Computed values

Q: What does TASK give for H interstitial near the a-Al2O3/β-Ga2O3(-201) interface (0.2 Å into the β-Ga2O3 from interface 1, bonded to 1 O at charge +1, bonded to 3 Al at charge -1) (remark: one site in one model; includes a wider rearrangement of the stack; not converged with the cell's size; the same calculation in HSE06 missed its lab check)?
A: The ε(+1/-1) − E_VBM(β-Ga2O3) is 3.82 eV.